Within DFT-PBEsol, Zr3Al3C5 in P-6m2 is found to have a theoretical electronic band gap of 0.00 eV. When Zr3Al3C5 (P63/mmc) is measured, the band gap is 0 eV (metallic, no gap).